First-principles data

Q: What does r2SCAN+rVV10 give for Ag2HgSnBr6 [R3]?
A: The per-atom electron population of the occupied Sn(5p) states is 1.5, the per-atom electron population of the occupied Br(4p) states is 5.5 and the centroid of the occupied Br 4p PDOS (E_VBM = 0) is -2.69 eV.

Task: estimate the DFT (r2SCAN) result for AlCu2LaSi [P4/nmm, no. 129].
Answer: per-atom electron population of the occupied Al(3p) states 2.4, barycentre of the filled part of the Al 3p band referenced to the Fermi energy -2.76 eV, per-atom electron population of the occupied Si(3p) states 3.2 and barycentre of the filled part of the Si 3p band referenced to the Fermi energy -2.78 eV

Task: estimate the DFT (r2SCAN) result for AlCaCuGe2 [I-4m2, no. 119].
Answer: per-atom electron population of the occupied Ge(4p) states 3.4 and barycentre of the filled part of the Ge 4p band referenced to the Fermi energy -3.78 eV

Q: What does DFT (r2SCAN) give for DyWO4Cl [C2/m]?
A: The per-atom electron population of the occupied Dy(5d) states is 1.2, the centroid of the occupied Dy 5d PDOS (E_VBM = 0) is -3.27 eV, the per-atom electron population of the occupied W(5d) states is 3.1, the centroid of the occupied W 5d PDOS (E_VBM = 0) is -4.55 eV, the per-atom electron population of the occupied O(2p) states is 4.8 and the centroid of the occupied O 2p PDOS (E_VBM = 0) is -3.01 eV.

Task: estimate the r2SCAN+U result for CoKO8S2 [P-1, no. 2].
Answer: per-atom electron population of the occupied K(3p) states 6.0, centroid of the occupied K 3p PDOS (E_VBM = 0) -10.74 eV, per-atom electron population of the occupied Co(3d) states 6.7, centroid of the occupied Co 3d PDOS (E_VBM = 0) -4.82 eV, per-atom electron population of the occupied S(3p) states 1.2 and centroid of the occupied S 3p PDOS (E_VBM = 0) -6.04 eV

Q: What does DFT (r2SCAN) give for La2N3W [Immm, no. 71]?
A: The per-atom electron population of the occupied La(5d) states is 1.5, the barycentre of the filled part of the La 5d band referenced to the Fermi energy is -3.37 eV, the per-atom electron population of the occupied La(4f) states is 0.2, the barycentre of the filled part of the La 4f band referenced to the Fermi energy is -2.66 eV, the per-atom electron population of the occupied W(5d) states is 3.9 and the barycentre of the filled part of the W 5d band referenced to the Fermi energy is -3.63 eV.

Task: estimate the DFT (r2SCAN) result for IrPd2Ti3 [P4/mmm, no. 123].
Answer: per-atom electron population of the occupied Ti(3d) states 2.8, barycentre of the filled part of the Ti 3d band referenced to the Fermi energy -2.08 eV, per-atom electron population of the occupied Ir(5d) states 7.9, barycentre of the filled part of the Ir 5d band referenced to the Fermi energy -3.58 eV, per-atom electron population of the occupied Pd(4d) states 9.2 and barycentre of the filled part of the Pd 4d band referenced to the Fermi energy -3.82 eV

Q: What does DFT (r2SCAN) give for FeNNb [P4/nmm, no. 129]?
A: The per-atom electron population of the occupied Fe(3d) states is 6.7, the barycentre of the filled part of the Fe 3d band referenced to the Fermi energy is -2.67 eV, the per-atom electron population of the occupied Nb(4d) states is 3.6, the barycentre of the filled part of the Nb 4d band referenced to the Fermi energy is -4.13 eV, the per-atom electron population of the occupied N(2p) states is 4.1 and the barycentre of the filled part of the N 2p band referenced to the Fermi energy is -5.88 eV.

Task: estimate the r2SCAN+U result for schafarzikite-type MnO4Sb2.
Answer: per-atom electron population of the occupied Mn(3d) states 5.2, centroid of the occupied Mn 3d PDOS (E_VBM = 0) -2.56 eV, per-atom electron population of the occupied Sb(5s) states 1.5, centroid of the occupied Sb 5s PDOS (E_VBM = 0) -7.35 eV, per-atom electron population of the occupied Sb(5p) states 1.6 and centroid of the occupied Sb 5p PDOS (E_VBM = 0) -4.59 eV

Task: estimate the DFT (r2SCAN) result for Ga10SnZn2 [Fmmm, no. 69].
Answer: per-atom electron population of the occupied Zn(3d) states 10, barycentre of the filled part of the Zn 3d band referenced to the Fermi energy -7.87 eV, per-atom electron population of the occupied Ga(4s) states 1.2, barycentre of the filled part of the Ga 4s band referenced to the Fermi energy -5.62 eV, per-atom electron population of the occupied Ga(4p) states 2.0 and barycentre of the filled part of the Ga 4p band referenced to the Fermi energy -4.30 eV

Q: What does r2SCAN+rVV10 give for SrCaP2 [P-62m]?
A: The per-atom electron population of the occupied P(3p) states is 4.5 and the centroid of the occupied P 3p PDOS (E_VBM = 0) is -2.39 eV.

Q: What does r2SCAN+U give for Na2Cu3(SeO3)4·4H2O [P21/c, no. 14]?
A: The per-atom electron population of the occupied O(2p) states is 5.0 and the centroid of the occupied O 2p PDOS (E_VBM = 0) is -3.01 eV.

Task: estimate the DFT (r2SCAN) result for La2Ni3Si4Zn [P-4m2, no. 115].
Answer: per-atom electron population of the occupied Zn(3d) states 9.9, barycentre of the filled part of the Zn 3d band referenced to the Fermi energy -7.64 eV, per-atom electron population of the occupied Si(3p) states 3.1 and barycentre of the filled part of the Si 3p band referenced to the Fermi energy -3.19 eV

Q: What does DFT (r2SCAN) give for Li2NPPu [I4/mcm, no. 140]?
A: The per-atom electron population of the occupied Pu(6d) states is 2.3, the centroid of the occupied Pu 6d PDOS (E_VBM = 0) is -3.30 eV, the per-atom electron population of the occupied Pu(5f) states is 5.2, the centroid of the occupied Pu 5f PDOS (E_VBM = 0) is -1.01 eV, the per-atom electron population of the occupied P(3p) states is 4.0 and the centroid of the occupied P 3p PDOS (E_VBM = 0) is -1.83 eV.

Task: estimate the r2SCAN+rVV10 result for BiCl6NaSn [P-31c, no. 163].
Answer: per-atom electron population of the occupied Bi(6s) states 2.0, centroid of the occupied Bi 6s PDOS (E_VBM = 0) -9.86 eV, per-atom electron population of the occupied Bi(6p) states 1.8, per-atom electron population of the occupied Sn(5s) states 1.9, centroid of the occupied Sn 5s PDOS (E_VBM = 0) -4.77 eV and per-atom electron population of the occupied Sn(5p) states 1.3

Task: estimate the r2SCAN+U+rVV10 result for Tl2VBr5Cl [I4mm].
Answer: per-atom electron population of the occupied Tl(6s) states 2.0, centroid of the occupied Tl 6s PDOS (E_VBM = 0) -3.44 eV, per-atom electron population of the occupied Tl(6p) states 0.8, per-atom electron population of the occupied V(3d) states 3.4, centroid of the occupied V 3d PDOS (E_VBM = 0) -2.51 eV and per-atom electron population of the occupied Br(4p) states 5.3

Task: estimate the r2SCAN+rVV10 result for C4H8AgNO3S2 [P21/c].
Answer: per-atom electron population of the occupied Ag(4d) states 9.8, centroid of the occupied Ag 4d PDOS (E_VBM = 0) -2.96 eV, per-atom electron population of the occupied C(2p) states 3.1, centroid of the occupied C 2p PDOS (E_VBM = 0) -5.90 eV, per-atom electron population of the occupied O(2p) states 4.5 and centroid of the occupied O 2p PDOS (E_VBM = 0) -3.94 eV

Task: estimate the DFT (r2SCAN) result for Ru2Y [Fd-3m, no. 227].
Answer: per-atom electron population of the occupied Y(4d) states 2.0, barycentre of the filled part of the Y 4d band referenced to the Fermi energy -2.20 eV, per-atom electron population of the occupied Ru(4d) states 7.3 and barycentre of the filled part of the Ru 4d band referenced to the Fermi energy -2.41 eV

Task: estimate the DFT (r2SCAN) result for Zr2SbS [R3m].
Answer: per-atom electron population of the occupied S(3p) states 4.4 and barycentre of the filled part of the S 3p band referenced to the Fermi energy -6.46 eV

Task: estimate the DFT (r2SCAN) result for Be2Ca2CuP3 [P63/mmc, no. 194].
Answer: per-atom electron population of the occupied Cu(3d) states 9.8, barycentre of the filled part of the Cu 3d band referenced to the Fermi energy -4.09 eV, per-atom electron population of the occupied P(3p) states 4.3 and barycentre of the filled part of the P 3p band referenced to the Fermi energy -3.92 eV

Task: estimate the DFT (r2SCAN) result for I2LiO8V [P21/c, no. 14].
Answer: per-atom electron population of the occupied V(3d) states 2.9, centroid of the occupied V 3d PDOS (E_VBM = 0) -2.94 eV, per-atom electron population of the occupied I(5p) states 2.2, centroid of the occupied I 5p PDOS (E_VBM = 0) -5.08 eV, per-atom electron population of the occupied O(2p) states 4.9 and centroid of the occupied O 2p PDOS (E_VBM = 0) -2.27 eV

Q: What does DFT (r2SCAN) give for ErPtZn [Pnma, no. 62]?
A: The per-atom electron population of the occupied Er(5d) states is 2.3, the barycentre of the filled part of the Er 5d band referenced to the Fermi energy is -2.95 eV, the per-atom electron population of the occupied Pt(5d) states is 9.1, the barycentre of the filled part of the Pt 5d band referenced to the Fermi energy is -3.68 eV, the per-atom electron population of the occupied Zn(3d) states is 10 and the barycentre of the filled part of the Zn 3d band referenced to the Fermi energy is -7.38 eV.

Q: What does r2SCAN+rVV10 give for C18H12N2O2 [P-1, no. 2]?
A: The per-atom electron population of the occupied N(2p) states is 3.4 and the centroid of the occupied N 2p PDOS (E_VBM = 0) is -5.94 eV.

Task: estimate the DFT (r2SCAN) result for La2Pt3AuGe4 [P-4m2].
Answer: per-atom electron population of the occupied Au(5d) states 9.5, barycentre of the filled part of the Au 5d band referenced to the Fermi energy -5.19 eV, per-atom electron population of the occupied Ge(4s) states 1.4, barycentre of the filled part of the Ge 4s band referenced to the Fermi energy -9.09 eV, per-atom electron population of the occupied Ge(4p) states 2.8 and barycentre of the filled part of the Ge 4p band referenced to the Fermi energy -3.64 eV